First-principles data

r²SCAN on r²SCAN+rVV10 geometries run on NH2/NH-terminated β-Si3N4(0001) with 6.0 NH2 nm⁻² and 6.0 NH nm⁻², N atom (in Cl2H2NSi; bonded to 2 H and Si; donating an H bond to N) of the adsorbed product of the step N-SiCl3* + NH3 → N-SiCl2(NH2)* + HCl (earlier: SiCl4 binds at N-H and loses Cl as HCl), surface coverage 0.67 nm⁻² (remark: the product may have lower forms) finished: ground-state partial charge on N from Bader analysis = -1.67 e, net Bader charge of the core-ionized nitrogen atom, core-hole charge included = -1.45 e, screening electrons gained by the adsorbate with the core hole (Bader count, which overstates charge transfer) = 0.15
r2SCAN run on GaN (gallium mononitride), phosphorus at the nitrogen position next to a nitrogen vacancy (PN–VN), charge +1, atom: N with 4 Ga at 1.91 to 1.99 Å, 3.2 Å from the defect finished: ground-state q_Bader(N) = -1.60 e, Δq_Bader(N) relative to the pristine bulk = 0.01 e